DFT results

Formula  Symmetry  System  Theory  Remark  Result
BaSi₂  Pnma  Mo-on-Si substitution (Mo_Si) (site 1 of 3), substituted fraction x = 1/16  DFT (LDA)  doubtful: the moment doesn't fit the electron count, so bands are partly filled on this k-mesh  cell spin magnetic moment 1.662 μB; largest atomic spin magnetic moment 0.913 μB
monoclinic NbYO₄  -  vanadium-on-Y substitution, substituted fraction x = 1/8  r2SCAN+D3(BJ)-ATM  -  cell spin magnetic moment 2 μB; largest atomic spin magnetic moment 1.721 μB
HfY₂MgO₆  R3  neutral missing Y atom (v_Y) (site 2 of 2), 40-site supercell  DFT-PBEsol  -  cell spin magnetic moment 3 μB; largest atomic spin magnetic moment 0.481 μB
Ti₂LaNaO₆  Pmn2₁  neutral Li interstitial (Liᵢ), 40-site supercell  DFT-PBEsol  doubtful  cell spin magnetic moment 0.324 μB; largest atomic spin magnetic moment 0.039 μB
Cu₂NaH₂Se₂O₁₀  C2/m  neutral missing O atom (v_O) (site 2 of 4), 34-site supercell  DFT-r2SCAN  -  cell spin magnetic moment 1.998 μB; largest atomic spin magnetic moment 0.450 μB
CuSiO₃  Pmma  Cd-on-Cu substitution (Cd_Cu), substituted fraction x = 1/8  r2SCAN+rVV10  not the ground state  cell spin magnetic moment 7 μB; largest atomic spin magnetic moment 0.727 μB
Zn₆CdMgSe₈  P-4m2  neutral missing Zn atom (v_Zn) (site 1 of 2), 32-site supercell  DFT-r2SCAN  doubtful: the moment doesn't fit the electron count, so bands are partly filled on this k-mesh  cell spin magnetic moment 0.890 μB; largest atomic spin magnetic moment 0.157 μB
alpha-FeSO₄  -  neutral Fe antisite on the S site (Fe_S), 36-site supercell  DFT-HSE06  -  cell spin magnetic moment 32 μB; largest atomic spin magnetic moment 3.981 μB
Al₃Ga₃N₄P₂  P-4m2  C-on-P substitution (C_P), substituted fraction x = 1/8  DFT-r2SCAN  doubtful  cell spin magnetic moment 0.329 μB; largest atomic spin magnetic moment 0.065 μB
SrCoO6At  P312  neutral O interstitial, 27-atom cell  DFT-r2SCAN  -  cell spin magnetic moment 2 μB; largest atomic spin magnetic moment 1.340 μB
alpha-NiMoO4  C2/m  Li substituting for Mo (site 1 of 2), 1 in 4  DFT-r2SCAN  -  cell spin magnetic moment 7 μB; largest atomic spin magnetic moment 1.626 μB
Zn₅MgS₃Se₃  Cm  P-on-S substitution (P_S) (next to 2 Mg and 2 Zn), dopant: P, 11.1%  r2SCAN50  -  cell spin magnetic moment 1 μB; largest atomic spin magnetic moment 0.318 μB
chalcopyrite AlCuTe₂  -  Fe-on-Cu substitution (Fe_Cu), substituted fraction x = 1/8  DFT-r2SCAN  -  cell spin magnetic moment 3 μB; largest atomic spin magnetic moment 2.803 μB
Mo₄WS₄Se₆  -  Sb-on-Se substitution (Sb_Se) (site 1 of 6) in a sheet, substituted fraction x = 1/12  DFT-PBEsol  doubtful  cell spin magnetic moment 0.993 μB
AlFe₂Ta  P4/mmm  Si-on-Al substitution (Si_Al), substituted fraction x = 1/8  HSEsol  doubtful  cell spin magnetic moment 1.001 μB
Y₂LiNaF₈  Cmcm  neutral missing F atom (v_F) (next to 1 Li, 1 Na and 2 Y), 24-site supercell  DFT-r2SCAN  -  cell spin magnetic moment 1 μB; largest atomic spin magnetic moment 0.083 μB
Ga₂Na₂O₂SSe  Pm  Pb-on-Na substitution (Pb_Na) (4-fold site), substituted fraction x = 1/8  DFT-PBEsol  -  cell spin magnetic moment 0.993 μB; largest atomic spin magnetic moment 0.228 μB
SnMn₃C  Pm-3m  Ge-on-C substitution (Ge_C), substituted fraction x = 1/8  DFT (LDA)  doubtful  cell spin magnetic moment 66.67 μB
Cu₂Sr₅O₈  I4/mmm  neutral missing Sr atom (v_Sr) (site 1 of 2), 45-site supercell  OFR2  doubtful: the moment doesn't fit the electron count, so bands are partly filled on this k-mesh  cell spin magnetic moment 1.812 μB; largest atomic spin magnetic moment 0.089 μB
K₂MgH₄Cr₂O₁₀  P-1  Cl-on-O substitution (Cl_O) (site 2 of 5), substituted fraction x = 1/20  TM  -  cell spin magnetic moment 1 μB; largest atomic spin magnetic moment 0.817 μB
ordered Hf₀.₈Ti₀.₂S₂  P-3m1  Sb-on-Ti substitution (Sb_Ti), substituted fraction x = 1/4  vdW-DF-cx  doubtful: the moment doesn't fit the electron count, so bands are partly filled on this k-mesh  cell spin magnetic moment 0.554 μB; largest atomic spin magnetic moment 0.069 μB
AgScRb₂F₆  Fm-3m  neutral missing Rb atom (v_Rb), 30-site supercell  DFT-r2SCAN  doubtful: two programs disagree under PBEsol  cell spin magnetic moment 1.005 μB
TeO₃  P6₃22  vanadium-on-Te substitution, substituted fraction x = 1/12  DFT-r2SCAN  -  cell spin magnetic moment 1 μB; largest atomic spin magnetic moment 0.143 μB
scheelite VLuO₄  -  C-on-O substitution (C_O), substituted fraction x = 1/16  DFT-r2SCAN  -  cell spin magnetic moment 2 μB